| Compound | Space group | System | Method | Result |
|---|---|---|---|---|
| AuCs2H5(1 0 0) surface | I4mm, No. 107 | 15.5 Å film | WC | ionization potential 3.12 eV |
| SbSe2 | - | neutral Se vacancy in a sheet, 48-atom cell | MS0 | computed energy gap between occupied and unoccupied states 0.000 eV |
| chalcopyrite zinc tin antimonide | - | - | WC | E_f 0.06 eV per atom |
| SrZrO3 | C2/c | (001) surface, 11.1 Å film | r²SCAN | computed minimum vertical band gap 3.924 eV |